- CdZn2S3 (space group I-4m2), +3% isotropic strain within the (001) plane: r2SCAN meta-GGA lattice thermal conductivity at 300 K, averaged over x, y and z 10.67 W/mK, basal-plane (⊥ c) lattice thermal conductivity at T = 300 K 11.77 W/mK, directionally averaged lattice thermal conductivity at 300 K without isotope scattering 11.20 W/mK